According to DFT (r2SCAN), Na₆O₆Os (space group R-3) has a mean Bader charge (Na) of 0.86 e, a mean Bader charge (Os) of 2.50 e and a mean Bader charge (O) of -1.27 e.

According to DFT (r2SCAN), SrLaGe3 (space group Cmcm) has an interband ε2 (0.5 eV) of 43, an interband ε2 (0.75 eV) of 35, an interband ε2 (1 eV) of 35, an interband ε2 (1.25 eV) of 31, an interband ε2 (1.5 eV) of 22 and an interband ε2 (2 eV) of 11.